First-principles data

orthorhombic CrFePtPd (space group Pmm2), +1.12% shear strain between [001] and [010]
functional: CHGNet 0.3.0 (machine-learned potential)
energy relative to the unstrained structure: 0.178 meV atom⁻¹
τ: 0.394 GPa

monoclinic Pb2SeSO6 (space group Pm), -2% biaxial strain in the (010) plane
functional: SevenNet-0 (machine-learned potential)
energy relative to the unstrained structure: 3.297 meV atom⁻¹
half-trace of the in-plane stress tensor (compression negative): -1.685 GPa

tetragonal Sr2AlNbO6 (space group P4/mmm), -3% biaxial strain in the (100) plane, other dimensions held
functional: DFT (PBEsol)
energy relative to the unstrained structure: 32.11 meV atom⁻¹
half-trace of the in-plane stress tensor (compression negative): -15.26 GPa

CrHf4NbN6 (space group P-3m1), +1.2% uniaxial strain along [0001]
functional: DFT (PBEsol)
remark: doubtful
energy relative to the unstrained structure: 1.548 meV atom⁻¹

orthorhombic ZnCl2, -0.8% uniaxial strain along [010]
functional: DFT (PBEsol)
energy relative to the unstrained structure: 0.083 meV atom⁻¹
tension-positive uniaxial stress: -0.050 GPa

NiSe, 2D slab, +4% biaxial strain in its plane
functional: SevenNet-0 (machine-learned potential)
energy relative to the unstrained structure: 5.723 meV atom⁻¹
average in-plane stress (tensile positive): 0.639 N/m

monoclinic PbSO3 (space group P21/m), +1.5% biaxial strain in the (010) plane
functional: PET-MAD-S 1.6 (machine-learned potential)
energy relative to the unstrained structure: 2.113 meV atom⁻¹
half-trace of the in-plane stress tensor (compression negative): 1.452 GPa

BaSrRu2O6 (space group Amm2), +0.5% uniaxial strain along [100]
functional: SevenNet-0 (machine-learned potential)
energy relative to the unstrained structure: 0.169 meV atom⁻¹
tension-positive uniaxial stress: 0.815 GPa

PtNiAl2 (space group P21), +1.6% biaxial strain in the (010) plane, other dimensions held
functional: SCAN
energy relative to the unstrained structure: 9.138 meV atom⁻¹
half-trace of the in-plane stress tensor (compression negative): 6.781 GPa

cubic GeTiO4 (space group F-43m), -3% biaxial strain in the (001) plane
functional: rigid-ion Morse (force field)
energy relative to the unstrained structure: 9.778 meV atom⁻¹
half-trace of the in-plane stress tensor (compression negative): -2.405 GPa

rhombohedral ScZnAlO4 (space group R3m), -1.2% biaxial strain in the (0001) plane
functional: rigid-ion Morse (force field)
energy relative to the unstrained structure: 2.957 meV atom⁻¹
half-trace of the in-plane stress tensor (compression negative): -3.810 GPa

tetragonal LaGaAs (space group I-4m2), -2% biaxial strain in the (100) plane
functional: PET-OMat-S (machine-learned potential)
energy relative to the unstrained structure: 5.825 meV atom⁻¹
half-trace of the in-plane stress tensor (compression negative): -1.823 GPa

tetragonal SrCaPbTiO6 (space group I-4), -0.75% biaxial strain in the (001) plane
functional: r2SCAN meta-GGA
energy relative to the unstrained structure: 1.193 meV atom⁻¹
half-trace of the in-plane stress tensor (compression negative): -2.010 GPa

orthorhombic WO3 (space group Cmcm), +3% shear strain between [001] and [100]
functional: DFT (PBE)
energy relative to the unstrained structure: 2.591 meV atom⁻¹
τ: 1.913 GPa

zinc-blende InAs (space group F-43m), +2.25% biaxial strain in the (110) plane
functional: r2SCAN meta-GGA
energy relative to the unstrained structure: 9.595 meV atom⁻¹
half-trace of the in-plane stress tensor (compression negative): 2.379 GPa

cubic Cs2PbGeI6 (space group Fm-3m), +3% biaxial strain in the (001) plane, other dimensions held
functional: PET-OMat-S (machine-learned potential)
energy relative to the unstrained structure: 10.46 meV atom⁻¹
half-trace of the in-plane stress tensor (compression negative): 1.068 GPa

cubic AlB3Sb4 (space group P-43m), +6.75% shear strain between [001] and [110]
functional: DFT (PBEsol)
remark: doubtful: it includes the strain energy of another functional's geometry
energy relative to the unstrained structure: 18.79 meV atom⁻¹

famatinite Cu3SbS4 (space group I-42m), +1.5% biaxial strain in the (001) plane, other dimensions held
functional: MACE-MPA-0 (machine-learned potential)
energy relative to the unstrained structure: 3.572 meV atom⁻¹
half-trace of the in-plane stress tensor (compression negative): 1.852 GPa

ideal beta-cristobalite GeO2, +1% biaxial strain in the (110) plane
functional: rigid-ion Morse (force field)
energy relative to the unstrained structure: 2.233 meV atom⁻¹
half-trace of the in-plane stress tensor (compression negative): 1.731 GPa

orthorhombic ordered SnW0.5Mo0.5S4 (space group Pmm2), -3% biaxial strain in the (100) plane
functional: r2SCAN+rVV10
remark: doubtful: it includes the strain energy of another functional's geometry
energy relative to the unstrained structure: -3.607 meV atom⁻¹

orthorhombic ordered Hf0.75Zr0.25O2 (space group Amm2), -0.8% biaxial strain in the (100) plane
functional: DFT (PBEsol)
energy relative to the unstrained structure: 1.510 meV atom⁻¹
half-trace of the in-plane stress tensor (compression negative): -2.556 GPa

cubic ordered HgTe0.25Se0.75 (space group P-43m), +2% biaxial strain in the (001) plane
functional: PET-OMat-S (machine-learned potential)
energy relative to the unstrained structure: 3.007 meV atom⁻¹
half-trace of the in-plane stress tensor (compression negative): 0.727 GPa

tetragonal BaTiO3 (space group P4mm), +0.5% biaxial strain in the (001) plane
functional: rigid-ion Morse (force field)
remark: doubtful
energy relative to the unstrained structure: 0.410 meV atom⁻¹
half-trace of the in-plane stress tensor (compression negative): 1.047 GPa

WN (space group P63/mmc), -1.5% biaxial strain in the (0001) plane
functional: PET-OMat-S (machine-learned potential)
energy relative to the unstrained structure: 11.51 meV atom⁻¹
half-trace of the in-plane stress tensor (compression negative): -12.18 GPa